Computed values

[DFT (LDA)] H2SeO3 in P1, at a pressure of 6 GPa: calculated minimum direct band gap = 4.497 eV
[DFT-PBE] Ti3MoAl8 in Imm2, +3% (001) biaxial strain, out-of-plane dimension fixed: mean density of states in a window of roughly ±0.4 eV centred on EF = 0.592 states/eV per atom
[HSEsol] Zn3InAlO6 in R3m, ε_biax = +0.5% in the (0001) plane: calculated minimum direct band gap = 2.979 eV
[PET-OMat-S (machine-learned potential)] PtHg2 in Fm-3m: polycrystalline shear modulus in the Voigt-Reuss-Hill approximation = 15.27 GPa, VRH-averaged elastic modulus E = 43.17 GPa, elastic stiffness constant C11 = 101.7 GPa, elastic stiffness constant C12 = 73.70 GPa, elastic stiffness constant C44 = 16.19 GPa
[PET-MAD-S 1.6 (machine-learned potential)] Ga3NPAs in Cm, ε_biax = -1% in the (001) plane: ΔE vs. the undeformed cell = 1.973 meV/atom, mean in-plane stress (negative in compression) = -1.821 GPa
[RPBE] ordered Sn0.2Si0.3Ge0.5 in R3m, -1.5% [1-100] uniaxial strain: mean density of states in a window of roughly ±0.2 eV centred on EF = 0.050 states/eV per atom
[PBE+D2] cubic calcium difluoride, uniaxially strained by +3% along [001], zero transverse strain: mean high-frequency relative permittivity = 2.266 [measured: unstrained CaF2 (Fm-3m): electronic permittivity = 2.05]
[DFT-PBEsol] Zr4CdGeC2 in P-6m2: mean density of states in a window of roughly ±0.2 eV centred on EF = 0.509 states/eV per atom
[CHGNet 0.3.0 (machine-learned potential)] CaZn5 in P6/mmm: polycrystalline shear modulus in the Voigt-Reuss-Hill approximation = 17.20 GPa, VRH-averaged elastic modulus E = 47.19 GPa, elastic stiffness constant C11 = 79.10 GPa, elastic stiffness constant C12 = 44.00 GPa, elastic stiffness constant C13 = 52.52 GPa, elastic stiffness constant C33 = 105.2 GPa
[DFT-PBEsol] SrZrAl8 in C2/m: volume per atom = 19.9 Å^3/atom
[DFT-PBEsol] SnSi5 in P3m1, +3.6% shear deformation between [0001] and [11-20]: lowest optical-branch frequency at the BZ center (negative for an imaginary mode) = 63.64 cm^-1
[DFT (LDA)] GeSiN2O in Cm, ε_biax = -0.75% in the (100) plane: average electron effective mass = 0.42 m_e
[PET-MAD-S 1.6 (machine-learned potential)] ordered Zr0.5Ti0.5O2 in Pmma, ε_biax = -4.5% in the (001) plane: ΔE vs. the undeformed cell = 43.15 meV/atom, mean in-plane stress (negative in compression) = -11.97 GPa
[rigid-ion Morse (force field)] SrAl2SnO6 in P4/mmm (remark: without LO-TO splitting): top zone-centre optical mode = 849 cm^-1
[MACE-MPA-0 (machine-learned potential)] Ni6SbSe2 in I4mm: volume per atom = 14.2 Å^3/atom
[MS2] Li2TiWO6 in R3: hole effective mass (harmonic mean over directions) = 1.762 m_e